GGA-PBEsol predicts that ZrScAg8 (C2/m) has a mean distance from the Sc site to its 12 nearest neighbours of 2.936 Å.